Computed values

Compound; Space group; System; Theory; Calculated band gap [eV]
B4PAs2Sb; #160; +1% biaxial strain in the (11-20) plane; HLE17; 1.10
Li3CeBi2; #164; -0.75% biaxial strain in the (10-10) plane; HSE06; 0.23
MgHgO2; R-3m; +2% uniaxial strain along [1-100], other dimensions held; DD-RSH-CAM; 4.26
Mg2ZnN2; I4/mmm; at 4 GPa; HSE06; 1.22
Fr3ScF6; #87; -; r²SCAN+SOC; 6.41
MgHg5Se4Te2; P3m1; +2% biaxial strain in the (0001) plane; LC-ωPBE; 4.19
Ga6P5Sb; #156; -; MS-B86bl; 0.00
TiNbO4; #119; +2% uniaxial strain along [001]; r2SCAN; 0.00